Simulation summary

formula; functional; remark; result
interface of GaSb with CdSe on a (110) GaSb substrate; HSE06+SOC; -; "hole barrier from the first layer into the second 1.474 eV; theoretical first layer's gap 0.593 eV; theoretical second layer's gap 1.389 eV"
crystalline W gate electrode on a-ZrO2, interfacial oxygen 2 nm⁻²; r2SCAN with HSE06 band edges; "a learned potential made the glass; doubtful"; hole barrier 3.73 eV
crystalline Sc3Zr gate electrode on a-ZrO2, interfacial oxygen 4.5 nm⁻²; r2SCAN; a learned potential made the glass; "work function of the parted electrode 3.330 eV; unrelaxed work of separation 4.370 J/m²"
RuAl contact on GaN(000-1); r2SCAN; -; interface energy 1.91 J/m²
interface between Ni(111) and TeO2(101); r2SCAN+rVV10; -; spacing 1.55 Å
orthorhombic BaCl2(100)/tetragonal Ga2AsP(100) [zincblende (110)] interface; r2SCAN+rVV10 with HSE06 band edges; -; "valence offset (film less substrate) -3.83 eV; conduction offset (film less substrate) 0.66 eV"
4H-SiC–a-B0.6Nb0.4O1.9 interface; r2SCAN with hybrid band edges; "a learned potential made the glass; this method failed a lab check: barrier for electrons"; electron barrier 0.475 eV
interface between Mo(110) and LiAlO2(100); r2SCAN+rVV10; this method failed a lab check: a work of adhesion's change between two substrates; contact angle 133 degrees